Calculations on Sc3PSe2 (space group C2/m, #12) with DFT (r2SCAN) yield a Sc 3d PDOS at EF (states/eV/Sc atom) of 0.84, a P 3p PDOS at EF (states/eV/P atom) of 0.039 and a Se 4p PDOS at EF (states/eV/Se atom) of 0.065.
Calculations on MgZnSi (space group Pnma, #62) with DFT (r2SCAN) yield a Zn 3d PDOS at EF (states/eV/Zn atom) of 0.012 and a Si 3p PDOS at EF (states/eV/Si atom) of 0.29.